Calculations on C4Si3Ta (P3m1, #156) (uniaxial strain ∥ [11-20]: -3%) with PET-MAD-S 1.6 (machine-learned potential) yield an energy difference ΔE with respect to the unstrained lattice of 13.04 meV atom⁻¹ and a stress along the uniaxial loading direction (positive for tension) of -12.61 GPa.